1. HfTi2Ga2 [P4/mbm]: HSE06 hybrid DFT C33 192.6 GPa, C44 112.6 GPa, VRH Poisson's ratio 0.216
2. trigonal ordered NbW0.5Mo0.5C2 [#156]: DFT (PBEsol) C33 824.6 GPa, C44 144.2 GPa, VRH Poisson's ratio 0.273, longitudinal acoustic velocity (polycrystalline average) 7.596 km s⁻¹, transverse wave speed c_T in a polycrystalline solid 4.248 km s⁻¹, Debye temperature from elastic constants 637.9 K
3. tetragonal RbLi2F3 [#139]: DFT (PBEsol) C33 87.38 GPa, C44 18.85 GPa, VRH Poisson's ratio 0.339
4. CaVB4 [P6/mmm]: DFT (PBEsol) C33 369.1 GPa, C44 164.6 GPa, VRH Poisson's ratio 0.132, longitudinal acoustic velocity (polycrystalline average) 10.61 km s⁻¹, transverse wave speed c_T in a polycrystalline solid 6.906 km s⁻¹, Debye temperature from elastic constants 1063 K
5. tetragonal Sc2IrO6 [#136]: DFT (PBEsol) C33 319.6 GPa, C44 74.99 GPa, VRH Poisson's ratio 0.347
6. Z-phase TaCrN: DFT (PBEsol) C33 556.5 GPa, C44 136.5 GPa, VRH Poisson's ratio 0.259, longitudinal acoustic velocity (polycrystalline average) 6.758 km s⁻¹, transverse wave speed c_T in a polycrystalline solid 3.852 km s⁻¹, Debye temperature from elastic constants 575.2 K
7. tetragonal MoAl [#129]: HISS C33 292.3 GPa, C44 152.3 GPa, VRH Poisson's ratio 0.229, longitudinal acoustic velocity (polycrystalline average) 7.295 km s⁻¹, transverse wave speed c_T in a polycrystalline solid 4.325 km s⁻¹, Debye temperature from elastic constants 578.3 K
8. tetragonal NbIr2Cu [#139]: HSE06 hybrid DFT C33 367.9 GPa, C44 151.7 GPa, VRH Poisson's ratio 0.321
9. VCo2Si3 [R3m]: DFT (PBEsol) C33 331.8 GPa, C44 92.87 GPa, VRH Poisson's ratio 0.311, longitudinal acoustic velocity (polycrystalline average) 7.524 km s⁻¹, transverse wave speed c_T in a polycrystalline solid 3.940 km s⁻¹, Debye temperature from elastic constants 561.2 K
10. tetragonal La5Ag4Al [#123]: DFT (PBEsol) C33 68.19 GPa, C44 26.40 GPa, VRH Poisson's ratio 0.366, longitudinal acoustic velocity (polycrystalline average) 3.318 km s⁻¹, transverse wave speed c_T in a polycrystalline solid 1.525 km s⁻¹, Debye temperature from elastic constants 171.9 K
11. trigonal TaWMo2P4 [#156]: DFT (PBEsol) C33 496.1 GPa, C44 195.8 GPa, VRH Poisson's ratio 0.249, longitudinal acoustic velocity (polycrystalline average) 6.607 km s⁻¹, transverse wave speed c_T in a polycrystalline solid 3.818 km s⁻¹, Debye temperature from elastic constants 517.7 K
12. Ta4Ru3Al [P4/mmm]: DFT (PBEsol) C33 276.2 GPa, C44 70.99 GPa, VRH Poisson's ratio 0.352, longitudinal acoustic velocity (polycrystalline average) 4.723 km s⁻¹, transverse wave speed c_T in a polycrystalline solid 2.258 km s⁻¹, Debye temperature from elastic constants 300.9 K
13. tetragonal ZrIr2Ni [#123]: DFT (PBEsol) C33 370.6 GPa, C44 159.3 GPa, VRH Poisson's ratio 0.281
14. hexagonal Pd6Sn2Si [#189]: DFT (PBEsol) C33 180.3 GPa, C44 72.24 GPa, VRH Poisson's ratio 0.360, longitudinal acoustic velocity (polycrystalline average) 4.732 km s⁻¹, transverse wave speed c_T in a polycrystalline solid 2.216 km s⁻¹, Debye temperature from elastic constants 296.2 K
15. tetragonal MgBeSnPbP4 [#82]: DFT (PBEsol) C33 103.7 GPa, C44 42.03 GPa, highest Γ-point phonon frequency of the simulation cell 539.4 cm⁻¹, mixing enthalpy with respect to I-4 MgBeSn2P4 and I-4 MgBePb2P4 6.130 meV/atom, VRH Poisson's ratio 0.286, longitudinal acoustic velocity (polycrystalline average) 4.930 km s⁻¹
16. tetragonal GaSn2As [#122]: DFT (PBEsol) C33 73.22 GPa, C44 32.64 GPa, highest Γ-point phonon frequency of the simulation cell 225.3 cm⁻¹, VRH Poisson's ratio 0.278, calculated Vickers hardness (empirical relation) 3.866 GPa, longitudinal acoustic velocity (polycrystalline average) 3.893 km s⁻¹
17. trigonal NbW4AlN6 [#156]: DFT (PBEsol) C33 588.6 GPa, C44 56.31 GPa, VRH Poisson's ratio 0.379
18. rhombohedral CuCoS2 [#166]: DFT (PBEsol) C33 342.7 GPa, C44 14.07 GPa, VRH Poisson's ratio 0.359
19. rhombohedral Sc4PtNi3 [#166]: DFT (PBEsol) C33 201.5 GPa, C44 46.17 GPa, VRH Poisson's ratio 0.330, longitudinal acoustic velocity (polycrystalline average) 5.151 km s⁻¹, transverse wave speed c_T in a polycrystalline solid 2.598 km s⁻¹, Debye temperature from elastic constants 345.7 K
20. tetragonal BaMnNiP2 [#119]: DFT (PBEsol) C33 129.7 GPa, C44 56.21 GPa, VRH Poisson's ratio 0.234, longitudinal acoustic velocity (polycrystalline average) 5.482 km s⁻¹, transverse wave speed c_T in a polycrystalline solid 3.229 km s⁻¹, Debye temperature from elastic constants 410.5 K
21. tetragonal Ta5Te4 [#87]: DFT (PBEsol) C33 116.4 GPa, C44 67.82 GPa, highest Γ-point phonon frequency of the simulation cell 207.9 cm⁻¹, VRH Poisson's ratio 0.320, longitudinal acoustic velocity (polycrystalline average) 3.558 km s⁻¹, transverse wave speed c_T in a polycrystalline solid 1.832 km s⁻¹
22. hexagonal Sc6CuTe2 [#189]: HSE06 hybrid DFT C33 120.2 GPa, C44 61.22 GPa, VRH Poisson's ratio 0.231, longitudinal acoustic velocity (polycrystalline average) 5.363 km s⁻¹, transverse wave speed c_T in a polycrystalline solid 3.172 km s⁻¹, Debye temperature from elastic constants 373.6 K
23. trigonal SrMg2H6 [#162]: DFT (PBEsol) C33 54.34 GPa, C44 24.43 GPa, VRH Poisson's ratio 0.270, longitudinal acoustic velocity (polycrystalline average) 5.680 km s⁻¹, transverse wave speed c_T in a polycrystalline solid 3.188 km s⁻¹, Debye temperature from elastic constants 451.6 K
24. rhombohedral PtAgBi6 [#148]: DFT (PBEsol) C33 61.85 GPa, C44 21.47 GPa, VRH Poisson's ratio 0.371, longitudinal acoustic velocity (polycrystalline average) 2.676 km s⁻¹, transverse wave speed c_T in a polycrystalline solid 1.212 km s⁻¹, Debye temperature from elastic constants 134.4 K
25. rhombohedral Mg4IrRh3 [#166]: DFT (PBEsol) C33 253.1 GPa, C44 55.76 GPa, VRH Poisson's ratio 0.295, longitudinal acoustic velocity (polycrystalline average) 5.093 km s⁻¹, transverse wave speed c_T in a polycrystalline solid 2.745 km s⁻¹, Debye temperature from elastic constants 372.8 K
26. trigonal Ta10Ge7 [#162]: DFT (PBEsol) C33 350.0 GPa, C44 83.46 GPa, VRH Poisson's ratio 0.293, longitudinal acoustic velocity (polycrystalline average) 4.928 km s⁻¹, transverse wave speed c_T in a polycrystalline solid 2.665 km s⁻¹, Debye temperature from elastic constants 349.4 K
27. rhombohedral VZrCN [#166]: DFT (PBEsol) C33 469.2 GPa, C44 143.5 GPa, VRH Poisson's ratio 0.268, longitudinal acoustic velocity (polycrystalline average) 8.494 km s⁻¹, transverse wave speed c_T in a polycrystalline solid 4.779 km s⁻¹, Debye temperature from elastic constants 725.4 K
28. LaCuRhGe2 [I-4m2]: DFT (PBEsol) C33 159.4 GPa, C44 48.90 GPa, VRH Poisson's ratio 0.346, longitudinal acoustic velocity (polycrystalline average) 4.548 km s⁻¹, transverse wave speed c_T in a polycrystalline solid 2.207 km s⁻¹, Debye temperature from elastic constants 281.5 K
29. IrCoCu2Al6 [P3m1]: DFT (PBEsol) C33 298.5 GPa, C44 78.49 GPa, VRH Poisson's ratio 0.253
30. tetragonal Hf4PdCu [#123]: DFT (PBEsol) C33 156.6 GPa, C44 78.07 GPa, VRH Poisson's ratio 0.337, longitudinal acoustic velocity (polycrystalline average) 3.940 km s⁻¹, transverse wave speed c_T in a polycrystalline solid 1.952 km s⁻¹, Debye temperature from elastic constants 246.8 K
31. tetragonal Ag2ZnBr4 [#111]: r2SCAN meta-GGA C33 21.83 GPa, C44 8.04 GPa, highest Γ-point phonon frequency of the simulation cell 207.7 cm⁻¹, VRH Poisson's ratio 0.382, longitudinal acoustic velocity (polycrystalline average) 2.145 km s⁻¹, transverse wave speed c_T in a polycrystalline solid 0.939 km s⁻¹
32. rhombohedral Y4SeS2 [#166]: DFT (PBEsol) C33 126.6 GPa, C44 40.10 GPa, VRH Poisson's ratio 0.291, longitudinal acoustic velocity (polycrystalline average) 5.030 km s⁻¹, transverse wave speed c_T in a polycrystalline solid 2.729 km s⁻¹, Debye temperature from elastic constants 317.6 K